First-principles data

With ωB97M-V//ωB97X-D3(BJ), we obtain for the polar dissociation of an isolated GaCl3(CO) molecule to GaCl2(CO)⁺ and Cl⁻ by electron impact (remark: not checked against measurements) a thermochemical threshold E_th(0 K) of 8.15 eV. Calculations on the reaction C4H9S* + H2 → BuSH + H* at a full inhibitor layer of butanethiol (bound by BuSH + OH* → C4H9S* + H2O; 2.7 per nm²) on a-TiO2 (4.1 OH/nm²) (supercell area 1.46 nm², p_gas = 10 Pa) with transition-state theory on optB88-vdW//r2SCAN+rVV10 (remark: r2SCAN+rVV10 missed its lab check on layers' densities and losses; one patch of a glass that a learned potential made) yield an activation energy of the reaction from the adsorbed state, from the local Arrhenius slope at 250 °C of 1.01 eV, a log10 of the rate constant from the adsorbed state in s⁻¹ at 250 °C of 0.3, a common logarithm of the rate coefficient for the reverse process (per second) at 250 °C of 11.3, an activation energy from the local Arrhenius slope for gaseous product desorption at 250 °C of 1.12 eV, a log10[k_des(product) (s⁻¹)] at 250 °C of 7.0 and a base-10 logarithm of the reactive sticking coefficient, 250 °C of -16.3. With r2SCAN ΔSCF on r2SCAN+rVV10 geometries, we obtain for a surface O atom (bonded to 2 Zr; accepting an H bond from N; 0.4 Å below the adsorbate-free surface's top heavy atom) beside reacted Hf(NEtMe)4 (turned into C12H33HfN4 (with H from the slab, on O and Zr)) on hydroxylated monoclinic ZrO2(-111) surface (4.5 bridging OH/nm²) (θ = 0.75 nm⁻²) (remark: its lab check passed, but had no case like this; other products may be lower) a BE(O 1s) relative to E_vac of the surface prior to adsorption (single-line experimental calibration) of 533.69 eV, a ΔBE(O 1s) vs. the substrate peak of -0.97 eV, an initial-state term of ΔE_B(O 1s) relative to the substrate line of -0.89 eV and a final-state component of the O 1s CLS (referenced to the substrate line) of -0.08 eV. With HSE06, we obtain for wurtzite Al0.67Sc0.33N with La on 2.08% of the cation sites (stress-free, one quasi-random Al31Sc16LaN48 cell, single domain) (remark: not checked against measurements) a 33 component of the piezoelectric stress tensor e of 2.56 C m⁻², a 31 component of the piezoelectric stress tensor e of -0.68 C m⁻², a 15 component of the piezoelectric stress tensor e of -0.29 C m⁻² and an e31,f piezoelectric coefficient of a substrate-clamped film of -2.30 C m⁻². Calculations on a free-standing Hf0.5Zr0.5O2 slab (parent phase: non-polar orthorhombic Pbcn, orientation: (101), cation layers: 12) (orientation given in the axes of a 4.9 × 5.7 × 5.2 Å cell, Hf planes alternating with Zr planes, both faces clean) with one-shot HSE06 on r2SCAN+rVV10 orbitals and geometries (remark: not checked against measurements; the k-mesh can miss a band edge) yield an IP (surface with the higher vacuum level) of 7.61 eV, an ionization energy of the surface with the lower vacuum level of 7.54 eV, a χ (face with higher E_vac) of 2.05 eV, an E_vac − E_CBM on the side where the vacuum level is lower of 1.98 eV and a computed band gap (counting any surface states) of 5.56 eV. Calculations on amorphous Al2O3 bearing 7.2 OH per nm², with adsorbed SiHCl3 (coverage 0.90 per nm², reacted: split into SiOH2Cl2 (with OH from the surface, unbound) and Cl (on Al), 1 Si-Cl bond opened) with ωB97M-V//r2SCAN+rVV10 (remark: not checked against measurements; one small patch, and a learned potential made the glass; the surface is metastable, as it has a lower form; other products may be lower) yield a reactive adsorption energy relative to the gas-phase molecule (negative = exothermic) of -1.51 eV. With r2SCAN+rVV10, we obtain for single Mn atom on free-standing monolayer 1H-MoTe2 with one Te of the top layer substituted by O (transition state for permeation through the layer) a deformation energy of the sheet of 3.22 eV. Calculations on Ag1 Sb3 Zr5 (P63/mcm) (cell and coordinates from the r²SCAN meta-GGA) with HSE06 + Boltzmann transport with a constant relaxation time (remark: the same calculation in r2SCAN missed its lab check on Hall coefficients for a constant mean free path; so anisotropic that a polycrystal's value can lie far from the mean) yield an ordinary Hall coefficient R_0 at 295 K in a weak field parallel to a (negative for electron-like carriers) of -0.475 ×10⁻¹⁰ m³/C, a weak-field ordinary Hall constant at 295 K for a c-axis field (positive if hole-like) of -29.9 ×10⁻¹⁰ m³/C and a 295 K ordinary Hall coeff. (low field, avg. over directions, − for electrons, + for holes) of -10.3 ×10⁻¹⁰ m³/C. Calculations on Ag at the Cu(111)/Ta-terminated rock-salt TaN(111) coincidence interface (interfacial solute density of one atom per 0.72 nm², 13:9 surface cells in coincidence at 13.9°, TaN side strained by -2.3% and -2.3%) with RPBE (remark: not checked against measurements; an idealized interface, with no sites tried inside the TaN; the partner has distorted) yield a minimum segregation energy over all sites, relative to a substitutional site in bulk Cu (negative if bound) of -0.22 eV. With scalar-relativistic CCSD(T), we obtain for a neutral La atom interacting with a neutral W atom in vacuum (lowest-lying state found, central collision (b = 0), energy in the centre-of-mass frame) (remark: not checked against measurements; lacks spin-orbit coupling, which matters here) a distance of closest approach at 1 eV of 1.884 Å, a distance of closest approach at 3 eV of 1.824 Å, a distance of closest approach at 10 eV of 1.684 Å, a distance of closest approach at 30 eV of 1.498 Å and a distance of closest approach at 100 eV of 1.249 Å. Calculations on the polar dissociation of an isolated PtCl2 molecule to PtCl⁺ and Cl⁻ by electron impact with B2GP-PLYP-D3(BJ)//ωB97X-D3(BJ) (remark: not checked against measurements) yield a thermochemical threshold E_th(0 K) of 9.52 eV. In the lab, CuBe (Pm-3m) shows a = 2.703 Å (CsCl type (B2)). With PBEsol, we obtain for CuBe (Pm-3m) an a-axis lattice constant of 2.663 Å. Calculations on the breaking of the Si-O bond in a cluster model of SiO2, Si(OH)2F-OSiH3, on reaction with HCl in the aqueous phase (3 additional explicit water molecules, 1 M preassociated etchant, alternative associative pathway, not the lowest path found) with ωB97M-V/SMD//B3LYP-D4 (remark: this method missed its lab check) yield a Gibbs free energy barrier at 25 °C (largest rise from the reactants or any preceding minimum) of 87.9 kJ mol⁻¹. With DD-r2SCAN, we obtain for As on N's site in beta-Si3N4 (P63/m) (on the N site with 3 Si neighbours at a mean 1.74 Å, net spin 1 μB at charge -1 and 0 μB at charge -2, in a metastable form at charge -2) (remark: one charge is never the lowest (negative U); such values missed their lab check) an E_opt (vertical), electron photoionization to the conduction band from charge -2 of 3.08 eV and a vertical photoluminescence energy for hole capture at charge -2 of 3.87 eV. Calculations on the F–vacancy complex in Ir (Fm-3m) with r2SCAN+rVV10 on rescaled r2SCAN geometries (remark: not checked against measurements) yield a log10 of the vacancy-to-host-atom ratio at which half of the fluorine is trapped at 100 °C of -57.7, a log10 of the vacancy-to-host-atom ratio at which half of the fluorine is trapped at 400 °C of -32.7 and a log10 of the vacancy-to-host-atom ratio at which half of the fluorine is trapped at 800 °C of -21.2. With r2SCAN+rVV10//rev-vdW-DF2, we obtain for cyclo[CH2CH2CH2CHCHCH] adsorbed on Al-terminated γ-TiAl(110) (remark: the same calculation in rev-vdW-DF2 missed its lab check; the slab's lower magnetic state isn't used) an E_f (vs. CH4(g), H2(g)) of 5.80 eV. Calculations on an In atom (bonded to 5 O; to 6 O without the defect; 3.44 Å from the defect) at interstitial H (charge -1; as H on metal; nearest metals In at 1.8 Å, In at 1.8 Å, Ga at 2.7 Å, Ga at 3.1 Å and In at 3.2 Å) in am-InGaZnO4 with r2SCAN (remark: not checked against measurements; a learned potential made the glass; usually not the lowest form at this charge; without the cell's charged background, about 0.2 eV higher per unit of positive charge; with the core hole its sign may differ) yield an In 1s XPS binding energy shift (initial-state approximation) referenced to the mean of all In sites in the defect-free film of -0.28 eV and an In 1s BE shift (initial state only, same atom, defective minus pristine) of 0.08 eV. Calculations on the electrode reaction [Au(OH)2(H2O)2]⁺ + 2 e⁻ = [Au(OH)2]⁻ + 2 H2O in water with ωB97M-V/SMD//B3LYP-D4 with 12 explicit outer waters plus a DLPNO-CCSD(T) correction found without them (remark: the method's mean absolute error on like measurements is 0.09 V) yield a standard-state reduction potential referenced to SHE of 0.92 V. With r2SCAN+rVV10, we obtain for the P21/c monoclinic phase of HfO2 with La dopants at 12.5% of cation sites and charge-neutralizing O vacancies at 3.12% of sites (σ = 0, single SQS configuration, Hf28La4O62) (remark: not checked against measurements) an E − E_Pca2_1 of -2.5 meV per formula unit. With transition-state theory on r2SCAN+rVV10, we obtain for the reaction TaCl5 → TaCl4* + Cl* at a full inhibitor layer of butanethiol (bound by BuSH → C4H9* + S* + ½ H2; 2.7 per nm²) on pristine W(110) (supercell area 1.48 nm², p_gas = 10 Pa) (remark: not checked against measurements; from a constrained structure, not a true saddle; the inhibitors move aside, over an unknown barrier; the top may be a constrained point on the way into the layer; with estimated vibrations) a log10 of the pre-exponential factor for the reaction from the adsorbed state in s⁻¹ at 400 °C of 12.2 and a log10 of the rate constant from the adsorbed state in s⁻¹ at 400 °C of 9.2. With PBE0-D3(BJ)/SMD//B3LYP-D4, we obtain for the Si(OH)2F-OSiH3 + 2 HF reaction (aqueous, Si-O cleavage, SiO2 cluster model) (3 additional explicit water molecules, 1 M preassociated etchant, alternative associative pathway, not the lowest path found) (remark: this method missed its lab check) a Gibbs free energy barrier at 25 °C (largest rise from the reactants or any preceding minimum) of 53.7 kJ mol⁻¹. With HSE06, we obtain for diffusion of the C(O)-v(O) complex in hexagonal La2O3 (path: the lowest for long-range travel within one plane, charge 0) (remark: a rival form or path lies close; not checked against measurements) a minimum eigenvalue of ΔP_ij = P_ij(saddle) − ⟨P_ij(ground state)⟩, averaged over orientations, P being the elastic dipole tensor (positive for expansion) of -8.8 eV, an intermediate principal value of the saddle-point elastic dipole tensor relative to the orientation-averaged ground state (positive = expansive) of 0.1 eV and a largest principal value of the saddle-point elastic dipole tensor relative to the orientationally averaged ground-state dipole tensor (positive for lattice expansion) of 2.4 eV. Calculations on the reaction cyclo[CH2CH2CH2CHCHCH]* → chd* + H* on Ru(10-15) (chd: 1,3-cyclohexadiene) with harmonic transition-state theory on rev-vdW-DF2 (remark: this method missed its lab check on barriers) yield a base-10 logarithm of the forward reaction rate constant in s⁻¹ at 200 °C of 12.4, a base-10 logarithm of the forward reaction rate constant in s⁻¹ at 300 °C of 12.6, a base-10 logarithm of the forward reaction rate constant in s⁻¹ at 400 °C of 12.7 and a log₁₀(k_−1/s⁻¹), reverse step, per site with θ = 1 for each reacting adsorbate, T = 300 °C of 7.0. With r2SCAN-D4//ωB97X-D3(BJ), we obtain for the gas-phase dissociation Rh(allyl)(CO) → Rh(CO) + allyl (remark: not checked against measurements) a dissociation energy at 0 K of 2.91 eV.